Task: estimate the DFT (LDA) result for Hf1 N4 Nb2 W1 in P2/m.
Answer: formation energy -1.3 eV per atom

Task: estimate the DFT (LDA) result for MnFePt6 in P4/mmm (remark: doubtful: it includes the strain energy of another functional's geometry).
Answer: formation energy -0.2 eV per atom